Within r2SCAN, CaLa3C6 (R3c) is found to have a magnetic moment of 0.00 Bohr magnetons per atom.
Within r2SCAN, PaMnC2 (P4/nmm, No. 129) is found to have a magnetic moment of 0.46 Bohr magnetons per atom.
Within r2SCAN+rVV10, MgAl<sub>2</sub>SiN<sub>4</sub> (Pnma) is found to have a magnetic moment of 0.00 Bohr magnetons per atom.
Within r2SCAN+rVV10, PtAlSn (F-43m) is found to have a magnetic moment of 0.00 Bohr magnetons per atom.